DFT results

With HISS, we obtain for N on C's site next to O on C's site in 4H-SiC [P63mc] (on the hexagonal site of C and the quasi-cubic site of C, net spin 0 μB at charge +1 and 1 μB at charge 0, in a metastable form at charge +1) (remark: one charge is never the lowest (negative U)) a mass-weighted atomic displacement between the relaxed +1 and 0 charge states of 3.03 amu^½ Å and a max. atomic displacement, +1/0 of 0.60 angstrom.
Calculations on a vacancy–oxygen defect pair (V(N)–O(N)) in beta-silicon nitride (at N sites with 3 Si neighbors (average 1.73 Å) and 3 Si neighbors (average 1.74 Å), spin moment 0 μB in the 0 charge state and 1 μB in the -1 charge state, with the -1 charge state in a metastable structure) with HSE yield a mass-weighted atomic displacement between the relaxed 0 and -1 charge states of 1.93 amu^½ Å and a max. atomic displacement, 0/-1 of 0.20 angstrom.
Calculations on a hydrogen–vacancy defect pair (H(i)–V(Ga)) in beta-gallium oxide [No. 12] (4-fold O-coordinated Ga site, mean distance 1.84 Å, total magnetic moment 1 μB for q = -1 and 0 μB for q = -2, metastable configuration for q = -1) with DD-r²SCAN yield a mass-weighted atomic displacement between the relaxed -1 and -2 charge states of 2.57 amu^½ Å and a max. atomic displacement, -1/-2 of 0.15 angstrom.
With HISS, we obtain for a germanium–fluorine defect pair (Ge(Ga)–F(N)) in GaN (gallium nitride) (net magnetization 1 μB (q = +2), 0 μB (q = +1)) (remark: one charge is never the lowest (negative U); the pair isn't bound at some charges) a mass-weighted atomic displacement between the relaxed +2 and +1 charge states of 2.69 amu^½ Å and a max. atomic displacement, +2/+1 of 0.33 angstrom.
With HSE, we obtain for nitrogen incorporated on the oxygen sublattice (N(O)) in ordered Hf0.5Zr0.5O2 [No. 7] (O position, neighbour shell 1 Hf + 2 Zr averaging 2.11 Å, spin moment 0 μB at q = +3, 1 μB at q = +2, metastable at q = +2) (remark: it has rearranged away from the named sites) a mass-weighted atomic displacement between the relaxed +3 and +2 charge states of 5.29 amu^½ Å and a max. atomic displacement, +3/+2 of 0.65 angstrom.
Calculations on a vacancy–germanium defect pair (V(O)–Ge(Si)) in α-quartz silica [No. 154] (overall spin moment 1 μB when the defect charge is +1, 0 μB when it is 0, metastable arrangement when it is 0) with HISS (remark: one charge is never the lowest (negative U)) yield a mass-weighted atomic displacement between the relaxed +1 and 0 charge states of 3.37 amu^½ Å and a max. atomic displacement, +1/0 of 0.36 angstrom.
Calculations on Cl on N's site in wurtzite AlN [P63mc] (net spin 0 μB at charge +2 and 1 μB at charge +1) with DD-r²SCAN yield a mass-weighted atomic displacement between the relaxed +2 and +1 charge states of 1.90 amu^½ Å and a max. atomic displacement, +2/+1 of 0.24 angstrom.
With HSE, we obtain for sodium incorporated on the indium sublattice (Na(In)) in InP (indium phosphide) (net magnetization 0 μB (q = 0), 1 μB (q = -1)) (remark: the spin is unsure) a mass-weighted atomic displacement between the relaxed 0 and -1 charge states of 11.21 amu^½ Å and a max. atomic displacement, 0/-1 of 1.02 angstrom.